DFT results

We ran r²SCAN on Cu$_3$Ti$_2$TaO$_8$ in P2/m and found that its ΔH$_f$ is -2.27 eV per atom.
When GeTeSe in P21/c is calculated with r2SCAN+rVV10, the ΔH$_f$ is -0.17 eV per atom.
When omega-phase Zr (spin-unpolarized) is calculated with r²SCAN, the ΔH$_f$ is 0.00 eV per atom.
We ran r2SCAN+rVV10 on Ti$_3$Te$_7$ in C2/m and found that its ΔH$_f$ is -0.72 eV per atom.